First-principles data

Calculations on Sn-alloyed polar Pca2₁ HfO$_2$ with Sn on 12.5% of cation sites (stress-free, one quasi-random Hf28Sn4O64 cell, single domain, axis 1 the long one and 3 along the polarization as counted from fluorite) with r²SCAN+rVV10 (remark: not checked against measurements) yield a piezoelectric constant e33 of -1.91 C/m², a piezoelectric constant e31 of -2.58 C/m², a piezoelectric constant e32 of -1.70 C/m², a piezoelectric constant e15 of -0.39 C/m² and a piezoelectric constant e24 of 0.44 C/m².
Calculations on the fault into which the 1/2[1 $\bar{1}$ 1] APB on (1 1 0) relaxes in CsCl-type RhAl (final fault vector about [0.7 -0.7 0.5]) with r2SCAN meta-GGA (remark: not checked against measurements; it slid to another displacement vector as it relaxed) yield an antiphase boundary energy of 0.751 J/m².
Calculations on the reaction RhO(MeCp)* → Rh(MeCp)* + O* on Rh(111) with harmonic transition-state theory on RPBE//rev-vdW-DF2 yield a log10 of the forward rate constant in s⁻¹ (200 °C) of 12.5, a log10 of the forward rate constant in s⁻¹ (300 °C) of 12.6, a log10 of the forward rate constant in s⁻¹ (400 °C) of 12.7 and a log10 of the backward rate constant in s⁻¹ (300 °C, per site at unit coverages) of 9.4.
Calculations on Cl on O's site in a stack of monoclinic ZrO2(010) between TiN(001) electrodes (2.3 Å from the electrode's outer plane at interface 1, at a site bonded to 1 Ti + 2 Zr, 9.2×10¹³ per cm²) with HSE06 hybrid DFT (remark: one site in one model; includes another atom's leaving its site; not checked against measurements) yield a formation energy at the electrode's Fermi level (against Cl2 molecules and O2 molecules) of 4.47 eV.
Calculations on an In atom (neighbours O at 2.05, 2.08, 2.11, 2.17 and 2.26 Å; nearest metal Zn at 3.23 Å; 4.68 Å from the defect) at an O vacancy (charge +1; the missing O was bonded to 1 In, 1 Ga and 1 Zn; nearest metals Ga at 1.6 Å, Zn at 1.7 Å, In at 2.3 Å, Zn at 3.4 Å and In at 3.5 Å) in amorphous In-Ga-Zn oxide (In:Ga:Zn = 5:1:3) with r2SCAN meta-GGA (remark: not checked against measurements; a learned potential made the glass; it may ionize in a larger cell; this method's Ga and In couplings were 30 to 70% too small in two measured radicals; the isotropic part lacks core polarization; this form is never the stable one in HSE06) yield an isotropic ¹¹⁵In hyperfine coupling of 106 MHz, a principal ¹¹⁵In hyperfine value (smallest in size) of 101 MHz, a principal ¹¹⁵In hyperfine value (middle in size) of 102 MHz and a principal ¹¹⁵In hyperfine value (largest in size) of 116 MHz.
Calculations on the reaction N-H* + MoO2Cl2 → N-MoO2Cl* + HCl at a full inhibitor layer of benzoic acid (bound by PhCOOH + NH2* → C7H5O2* + NH3; 4.3 per nm²) on a-Si$_3$N$_4$ with 4.3 NH$_2$/nm² and 4.3 NH/nm² (1.16 nm² cell, gas at 10 Pa) with transition-state theory on rev-vdW-DF2//r²SCAN+rVV10 (remark: not checked against measurements; an unconfirmed saddle; its edge-sharing tetrahedra may be unusually reactive; one patch of a glass that a learned potential made; the slab has a lower form; with estimated vibrations) yield a log10 of the net rate per site in s⁻¹, ignoring competing reactions (250 °C) of -21.7, a log10 of the net rate per site in s⁻¹, ignoring competing reactions (400 °C) of -16.9 and a log10 of the net rate per site in s⁻¹, ignoring competing reactions (550 °C) of -13.8.
With GGA-PBEsol, we obtain for the band of the bend of OH bonded to two Hf (the 4th highest in wavenumber of 5 such; 2 modes per cell) on amorphous HfO2 with 6.7 OH per nm² (1.2 nm² cell) (remark: such values missed their lab check in r2SCAN+rVV10; one small patch, and a learned potential made the glass) a harmonic wavenumber (intensity-weighted mean) of 716 cm-1.
With transition-state theory on HSE06-D3(BJ)//r²SCAN+rVV10, we obtain for the reaction Si-H* + BCl3 → Si-Cl* + BHCl2 on Si(110), with one H on each top Si atom (1.25 nm² cell, gas at 10 Pa) (remark: r2SCAN+rVV10 missed its lab check on sticking probabilities) a Arrhenius activation energy of the reaction from the adsorbed state (250 °C) of 0.98 eV, a log10 of the rate constant of the reaction from the adsorbed state in s⁻¹ (250 °C) of 2.0, a log10 of the reverse rate constant in s⁻¹ (250 °C) of 0.3 and a log10 of the reaction probability per collision (250 °C) of -10.9.
With LC-ωPBE-D3(BJ)/SMD//B3LYP-D4, we obtain for the acid-hydrolytic rupture of the Si–N linkage of Si(NHSiH$_3$)(OH)$_2$-NHSiH$_3$ (a molecular model of silicon nitride) by H$_3$O⁺ in aqueous media (3 further explicit waters, etchant at 1 mol/L, associative path) (remark: this method missed its lab check; no saddle was found, so a constrained structure stands in for it) a Gibbs energy of the fourth transition state relative to the separated reactants (Si-N breaks, 25 °C) of 16.0 kJ/mol.
Calculations on an O atom (bonded to 2 In and 1 Ga; 3.07 Å from the defect) at interstitial H (charge +1; as a hydroxyl; nearest metals Ga at 2.4 Å, In at 2.7 Å, Ga at 3.0 Å, Ga at 3.0 Å and In at 3.1 Å) in amorphous indium-gallium oxide (1:1 In:Ga) with r2SCAN meta-GGA (remark: such values missed their lab check; a learned potential made the glass; the sign means little, as η is near 1) yield a quadrupole coupling C_Q of ¹⁷O of 2.29 MHz and a field-gradient asymmetry η of 0.93.
With r²SCAN+rVV10, we obtain for benzotriazole adsorbed on bare W(110) (coverage 0.88 per nm², intact) a deformation energy of the surface of 0.49 eV, a deformation energy of the adsorbate of 3.22 eV, an interaction energy of the deformed adsorbate and surface of -8.00 eV and a nonlocal dispersion term of the adsorption energy of -0.96 eV.
Calculations on H interstitial in amorphous In-Ga-Zn-O (In:Ga:Zn = 1:2:1) (charge -1, as a hydroxyl whose O is bonded to Zn at 1.93 Å, Zn at 2.02 Å, with the next O 2.52 Å from H) with r2SCAN meta-GGA (remark: a learned potential made the glass; this method's wavenumbers just missed their lab check) yield a harmonic O-H stretch wavenumber of 3714 cm-1, a O-H bond length of 0.967 Å and a Bader charge of H of 0.55 e.
With r²SCAN+rVV10, we obtain for the reaction RuO4 → RuO3* + O* at a full inhibitor layer of HCOOH (bound by HCOOH → CHO2* + ½ H2; 5.6 per nm²) on bare TiN(100) (1.78 nm² cell) (remark: its electronic state is in doubt) a reacting Ru-O distance at the transition state of 2.63 Å and a reacting O-Ti distance at the transition state of 1.84 Å.
With ωB97M(2) with measured sublimation enthalpies, we obtain for the reaction Ru(CH2CHCHCH2)(PhEt)(g) + 4 NH3(g) → Ru(s) + PhEt(g) + 4 HCN(g) + 7 H2(g) (PhEt: ethylbenzene) (remark: the same calculation in ωB97M-V missed its lab check) a reaction enthalpy at 298 K of 6.20 eV.
With transition-state theory on RPBE with r²SCAN+rVV10's prefactor, we obtain for a single Mo adatom on the Cu_0.75Ir_0.25 top layer of Cu(100) (remark: not checked against measurements; the adatom is metastable, as it's lower once it enters or rearranges the surface; functionals disagree on its spin; the added element's arrangement is assumed) a rate per path of hopping in the easiest direction (25 °C) of 0.00051 s⁻¹, a rate per path of hopping in the easiest direction (100 °C) of 0.99 s⁻¹, a rate per path of hopping in the easiest direction (250 °C) of 5500 s⁻¹ and a rate per path of hopping in the easiest direction (400 °C) of 660000 s⁻¹.
With one-shot HSE06 on r²SCAN+rVV10 orbitals and geometries, we obtain for a free-standing wurtzite (P6_3mc) GaN(0001) slab with 3 cation layers (2×2 cell, with 3 × (F⁻ added on the positive face and H⁺ added on the negative face) per 35 Å² cell) (remark: not checked against measurements; sensitive to the arrangement of H; the k-mesh can miss a band edge) an ionisation energy (polarization's positive face) of 8.12 eV, an ionisation energy (polarization's negative face) of 5.00 eV, an electron affinity (polarization's positive face) of 4.79 eV, an electron affinity (polarization's negative face) of 1.67 eV and a calculated band gap (counting any surface states) of 3.3 eV.